La3MnRu5Sb6 (Cmm2) (close pair) was studied in r2SCAN+rVV10, where its density of states within about 0.4 eV of the Fermi energy equals 0.593 states/eV per atom, its degree of spin polarisation around E<sub>F</sub> equals -13.02 %, its net spin magnetic moment per cell equals 7.284 μ_B and its maximum site-projected spin moment equals 3.770 μ_B.
Within HISS, Ni<sub>Ir</sub> in tetragonal strontium calcium iridium silicide (SrCaIr<sub>2</sub>Si<sub>2</sub>) (P4mm) (1 in 8) is found to have a density of states within about 0.4 eV of the Fermi energy of 0.344 states/eV per atom.
Ag<sub>In</sub> in cubic ScRhCoIn intermetallic (F-43m) (1 in 8) was studied in optB88-vdW, where its density of states within about 0.4 eV of the Fermi energy equals 0.580 states/eV per atom.
Within r²SCAN, neutral C<sub>i</sub> in tetragonal RhPd<sub>2</sub>In<sub>4</sub> intermetallic (I4/mmm) (28-atom cell) is found to have a density of states within about 0.4 eV of the Fermi energy of 0.417 states/eV per atom.
Within HSE06, Al substituting for Au in A15 V3Au (Pm-3n) (1 in 8) is found to have a density of states within about 0.4 eV of the Fermi energy of 0.706 states/eV per atom.
Pt<sub>Au</sub> in hexagonal Pd<sub>3</sub>Au<sub>2</sub>In<sub>3</sub> intermetallic (P6<sub>3</sub>/mcm) (1 in 8) was studied in PBEsol, where its density of states within about 0.4 eV of the Fermi energy equals 0.445 states/eV per atom.
Within SOGGA, orthorhombic Ba<sub>2</sub>Mg<sub>4</sub>In<sub>3</sub>Ga intermetallic (C222) is found to have a density of states within about 0.4 eV of the Fermi energy of 0.637 states/eV per atom.
Within MS0, orthorhombic Ti<sub>2</sub>Au<sub>2</sub>Al<sub>3</sub>Ga intermetallic (Fmmm) is found to have a density of states within about 0.4 eV of the Fermi energy of 0.456 states/eV per atom.